Calculated properties

| formula | space group | system | theory | remark | result | expt. |
|---|---|---|---|---|---|---|
| Ta3AlC2 | P63/mmc, #194 | uniaxially strained by +1% along [0001] | r2SCAN meta-GGA | - | a-axis lattice constant 3.080 Å; cell length c 19.39 Å; mass density 12.38 g/cm³; mean distance to the closest neighbouring atom 2.307 Å; minimum distance from Ta to its nearest neighbors 2.189 Å; distance from Ta to its farthest first-shell neighbor 2.213 Å | unstrained Ta3AlC2 (MAX phase, P63/mmc): a = 3.09, c = 19.15 Å; unstrained Ta3AlC2 (P63/mmc): density 12.2 g/cm³ (theoretical density from lattice parameters) |
| Nb2Co3Rh3 | Fmmm, #69 | - | AM05 | doubtful: it includes the strain energy of another functional's geometry | ΔH_mix relative to NbRh3 (Pm-3m) and NbCo3 (Pm-3m) 32.43 meV per atom | - |
| MnAl | Pm-3m, #221 | under biaxial strain of -1.6% in the (110) plane | r2SCAN meta-GGA | - | cell volume per atom 14 A^3/atom | - |
| AuRhO2 | P63/mmc, #194 | - | r²SCAN+rVV10 | - | electron band mass 0.55 mₑ | - |
| Ca2SF2 | P-3m1 | - | HSE06 hybrid DFT | - | computed direct band gap 4.705 eV | - |
| Mg5PdZn | P4/mmm | - | HSE06 hybrid DFT | - | formation energy per atom -0.3 eV atom⁻¹ | - |
| La2GaSn | Amm2 | on the lattice of Sr2GaSn | r2SCAN meta-GGA | - | electrical resistivity at 300 K 119 μΩ·cm | - |
| CaCu2Sn | P4/mmm, #123 | - | r2SCAN meta-GGA | - | cell volume per atom 19 A^3/atom | - |
| TaPd | P4/mmm, #123 | - | HSEsol | - | density of states within about 0.2 eV of the Fermi energy 0.537 states/eV per atom; ⟨vF⟩ 7.470 10⁵ m/s | - |
| SrZn3Al4 | P4/mmm, #123 | - | r²SCAN+SOC | - | density of states within about 0.2 eV of the Fermi energy 0.279 states/eV per atom | - |
| ScCu4In | F-43m, #216 | uniaxially strained by +1.6% along [001] | OFR2 | - | density of states within about 0.2 eV of the Fermi energy 0.107 states/eV per atom; E_strain 1.383 meV per atom; stress along the uniaxial loading direction (positive for tension) 2.286 GPa | - |
| ordered Ga0.5Al0.5Sb0.75As0.25 | Pmm2, #25 | - | PET-OMat-S (machine-learned potential) | - | formation energy per atom -0.2 eV atom⁻¹ | - |